Calculated properties

IrCoAl₂, (110) slab, about 10 Å thick, with Cu for the outermost Al | DFT-r2SCAN | near-Fermi-level density of states (DOS, window half-width ≈ 0.2 eV): 0.369 states/eV per atom | spin polarization P close to the Fermi level: -0.68 % | maximum local spin moment: 1.586 Bohr magnetons
LaPtI (space group P3̄m1), 2D sheet, 1 layer | r²SCAN+D3(BJ) | cleaving energy: 0.24 J m⁻²
Ti4H3F5 (space group P-43m) | DFT-PBEsol | ρ_calc: 4.206 g/cm^3 | mean NN distance: 2.064 Å | a: 4.853 Å | mean separation ⟨d⟩ between hydrogen and its 4 closest neighbors: 2.065 Å | mean separation ⟨d⟩ between fluorine and its 4 closest neighbors: 2.126 Å
(112̄0) LiRaFeF₆ surface (space group P312), 5.3 Å film | DFT-PBEsol | conduction band minimum below the vacuum level: 4.89 eV
La₂Ni₄AlP₃ (space group P4̄m2) | MS-B86bl | near-Fermi-level density of states (DOS, window half-width ≈ 0.4 eV): 0.548 states/eV per atom
(112̄0) BaZn₂Sb₂ surface (space group P3̄m1), 9.1 Å film | r²SCAN+D3(BJ)-ATM | specific surface energy: 0.52 J m⁻²
(100) TiCu₂ surface (space group Cmcm), 7.9 Å film | WC | near-Fermi-level density of states (DOS, window half-width ≈ 0.4 eV): 1.068 states/eV per atom
Sc₂Se (space group P3̄m1), Te_Se center, 1 in 9 | DFT-r2SCAN | a: 3.664 Å | lattice parameter c: 5.995 Å | mean distance between the dopant and its 6 nearest neighbours: 2.831 Å | atomic volume change ΔΩ/Ω0: 1.963 %
In₇As₆Sb (space group P1) | DFT-r2SCAN | a: 4.368 Å | unit cell dimension b: 9.751 Å | lattice parameter c: 10.69 Å
LiBaAlF₆ (space group P312), V_F[0] center, 27-atom cell | DD-RSH-CAM | theoretical maximum bandgap in the neighbourhood of the Fermi energy: 8.062 eV | theoretical energy separation between the highest filled and lowest empty states: 3.942 eV | cell spin magnetic moment: 1 Bohr magnetons | maximum local spin moment: 0.122 Bohr magnetons
RhPdZnGa (space group P4mm) | DFT-r2SCAN | ΔEf: -0.64 eV/atom
Sn₂Si₆C₇Ge (space group R3m), Ge_C[0] center (site 7 of 7), 48-atom cell, from the pure elements | PET-OMat-S (machine-learned potential) | E_f: 1.42 eV
CsTlZn₂Sb₂ (space group P3̄m1) | r²SCAN+SOC | mh* (harmonic average over directions): 0.161 m_0
Ba₂Pd₆GaAs (space group R3̄m) | DFT-r2SCAN | cell volume per atom: 21.9 A^3/atom
Ba₂TaAs₃, (100) slab, about 13 Å thick (on the ordered crystal's own axes), with Sb for the outermost As | DFT-r2SCAN | theoretical band gap: 0.00 eV
(001) UMoC₂ surface (space group Pnma), 11.0 Å film | SG4 | near-Fermi-level density of states (DOS, window half-width ≈ 0.2 eV): 1.193 states/eV per atom
MoIr7 (space group Fm-3m) | optB88-vdW | near-Fermi-level density of states (DOS, window half-width ≈ 0.4 eV): 0.815 states/eV per atom
Sn₄C₂AsSe (space group Amm2) | DFT-PBEsol | near-Fermi-level density of states (DOS, window half-width ≈ 0.4 eV): 0.281 states/eV per atom
Hf₂N (dihafnium nitride) (space group P3̄m1), (101̄0) face, 8.3 Å film | DFT-r2SCAN | specific surface energy: 2.79 J m⁻²
Ag₂Cu₅Al₅ (space group P3m1) | DFT-r2SCAN | near-Fermi-level density of states (DOS, window half-width ≈ 0.4 eV): 0.308 states/eV per atom
K₂N₄TiW (space group I4̄), neutral Ti on the K site (site 1 of 2), 40-atom cell | DD-r²SCANH (remark: doubtful) | theoretical maximum bandgap in the neighbourhood of the Fermi energy: 1.805 eV
RbK2Bi (space group P-6m2), Na substituting for K (next to 3 Bi and 6 K), 1 in 12 | DFT-r2SCAN | energy of substitution: 0.02 eV
(010) Mg₅Rh₆Te surface (space group Cmmm), 6.6 Å film | DFT-PBEsol | near-Fermi-level density of states (DOS, window half-width ≈ 0.2 eV): 0.603 states/eV per atom
Ti2VMo2, (0001) film, about 14 Å thick (on the ordered crystal's own axes), with Nb for the outermost Ti | DFT-PBEsol | mean NN distance: 2.596 Å | vertical distance between the top and bottom atoms: 12.25 Å | nearest-neighbour separation between a substitutional atom and the host film: 2.547 Å
Pd₂AuAg₂In₂ (space group C2/m), Bᵢ[0] center, 28-atom cell | DFT-r2SCAN | largest displacement of a host atom: 0.388 Å
ZnWO₄ (zinc tungstate) (space group P2/c) | B1WC | theoretical maximum bandgap in the neighbourhood of the Fermi energy: 4.261 eV | theoretical energy separation between the highest filled and lowest empty states: 4.261 eV
(001) Mg₃MoN₃ surface (space group Cmcm), 11.1 Å film | DFT-HSE06 | WF: 3.20 eV
KNaCdSnS₄ (space group I4̄) | DFT-HSE06 | conduction-band effective mass: 0.31 m_0
PdTe₅ (space group P2/m) | DFT-r2SCAN | cell volume per atom: 29.6 A^3/atom
K₂BiSbS₂Se₂ (space group Cm) | DFT-r2SCAN (remark: doubtful: it includes the strain energy of another functional's geometry) | mixing enthalpy with respect to Cm KBiSSe and Cm KSbSSe: 2.417 meV per atom
(311) L12 NbRh₃ surface, 4.6 Å film | DFT-HSE06 (remark: doubtful: it includes the strain energy of another functional's geometry) | specific surface energy: 2.80 J m⁻²
Au2GeBi2 (space group P-1), (001) surface, 9.0 Å film | HLE17 | theoretical band gap: 0.00 eV